HSE06 run on CaOs2O6 (space group P42/mnm) finished: computed band gap = 1.5 eV
r2SCAN+rVV10 run on Cs2SnSiTe4 (space group P21/c) finished: density = 4.81 g/cm³, energy above competing phases = -16 meV/atom, cohesive energy = 3.20 eV/atom
r2SCAN+rVV10 run on BaGe2Te5 (space group R32) finished: density = 5.14 g/cm³, energy above competing phases = 73 meV/atom, cohesive energy = 3.36 eV/atom
r²SCAN run on Pt4ZnSi3 (space group Pm), (011) surface finished: surface energy = 1.4 J/m²
r²SCAN run on GaCr(BO3)2 (space group R-3), (10-14) surface plane finished: ionization energy = 6.8 eV
r2SCAN+D4 run on HgCN2 (space group P21/c) finished: density = 6.53 g/cm³, energy above competing phases = 434 meV/atom
r²SCAN run on Li2MgNiO4 (space group P2/c), (121) surface, no spin finished: surface energy = 1.1 J/m²
r2SCAN+U run on CoAl3O6 (space group R3) finished: density = 4.60 g/cm³, energy above competing phases = 23 meV/atom
r2SCAN+rVV10 run on WMoSeS3 (space group P3m1) finished: magnetic moment = 0.0 μB per atom
r²SCAN run on Zn2SiS2 (space group Imm2) finished: magnetic moment = 0.0 μB per atom
Boltzmann equation in PET-MAD, on a structure that the potential relaxed and DFT didn't run on SrLaAlGeO6 (space group F-43m), temperature: 300 finished: mean lattice thermal conductivity at 300 K by the Boltzmann equation in a learned potential = 7.44 W/(m K), lattice thermal conductivity in its best direction at 300 K by the Boltzmann equation in a learned potential = 7.44 W/(m K), lattice thermal conductivity in its worst direction at 300 K by the Boltzmann equation in a learned potential = 7.44 W/(m K), ratio of the best direction's lattice thermal conductivity to the worst's at 300 K by the Boltzmann equation in a learned potential = 1.00, mean lattice thermal conductivity with one isotope of each element at 300 K by the Boltzmann equation in a learned potential = 7.46 W/(m K), mean width of the phonons, as a share of their frequency, at 300 K by the Boltzmann equation in a learned potential = 2.50 %
HSE06 run on LuBi3O6 (space group P31c) finished: computed least direct gap = 2.70 eV
Boltzmann equation in PET-MAD, on a structure that the potential relaxed and DFT didn't run on Tl2Ca2O5 (space group Cmc21), temperature: 300 finished: mean lattice thermal conductivity at 300 K by the Boltzmann equation in a learned potential = 3.02 W/(m K), lattice thermal conductivity in its best direction at 300 K by the Boltzmann equation in a learned potential = 4.46 W/(m K), lattice thermal conductivity in its worst direction at 300 K by the Boltzmann equation in a learned potential = 2.01 W/(m K), ratio of the best direction's lattice thermal conductivity to the worst's at 300 K by the Boltzmann equation in a learned potential = 2.21, mean lattice thermal conductivity with one isotope of each element at 300 K by the Boltzmann equation in a learned potential = 3.03 W/(m K), mean width of the phonons, as a share of their frequency, at 300 K by the Boltzmann equation in a learned potential = 3.83 %
r2SCAN, for one domain at 0 K run on MgAl2TiN4 (space group Pmn21) finished: size of the longitudinal piezoelectric coefficient d along c = 11.1 pC/N
r²SCAN run on YSc2O4 (space group Cmcm) finished: formation energy = -3.6 eV per atom
r2SCAN+rVV10 run on Ba2MgAsP (space group Cmc21), (150) surface finished: surface energy = 0.8 J/m²
HSE06 run on MnGeO4 (space group Pmn21) finished: computed band gap = 2.7 eV
r2SCAN+rVV10 run on Hf2BeGeTe (space group P-6m2) finished: mean linear thermal expansion at 300 K in the full quasi-harmonic approximation by r2SCAN = 8.7 10⁻⁶/K, share of the positive part of the expansion at 300 K that modes with a negative Grüneisen parameter cancel, by r2SCAN = 0.00 %, lowest thermal expansion in any direction at 300 K by r2SCAN = 7.3 10⁻⁶/K, highest thermal expansion in any direction at 300 K by r2SCAN = 10.6 10⁻⁶/K
r²SCAN run on YSc6Se8 (space group Fm-3m) finished: bulk modulus = 76 GPa
Boltzmann equation in PET-MAD, on a structure that the potential relaxed and DFT didn't run on CdAs2 (space group Pna21), temperature: 300 finished: share of the lattice thermal conductivity that is tunnelling between modes at 300 K by the Boltzmann equation in a learned potential = 2.02 %, share of the heat-carrying phonons' scattering that is by four-phonon collisions at 300 K by the Boltzmann equation in a learned potential = 11.2 %, free path beyond which half of the heat is carried at 300 K by the Boltzmann equation in a learned potential = 143.2 nm, lattice thermal conductivity along a at 300 K by the Boltzmann equation in a learned potential = 3.83 W/(m K), lattice thermal conductivity along b at 300 K by the Boltzmann equation in a learned potential = 3.58 W/(m K), lattice thermal conductivity along c at 300 K by the Boltzmann equation in a learned potential = 4.07 W/(m K)
r²SCAN run on hexagonal Li2O2 (space group P63/mmc), temperature: 300, grain: 20 finished: lattice thermal conductivity along c at 300 K by the Boltzmann equation in r2SCAN = 5.67 W/(m K)
r2SCAN+rVV10 run on InAsS (space group Pnma) finished: strongest infrared line = 266 cm⁻¹, strength of the strongest infrared line = 310 km/mol per formula unit, strength per volume of all the infrared lines = 10.78 km/mol per Å³, share of the strongest infrared line in the strength of all = 39 %, highest vibration at Γ, without the longitudinal shift = 307 cm⁻¹
PBEsol run on Nb6AlSb (space group Pm-3) finished: magnetic moment = 0.0 μB per atom
r2SCAN+rVV10 run on TiSeS (space group F-43m), (110) surface finished: surface energy = 0.7 J/m²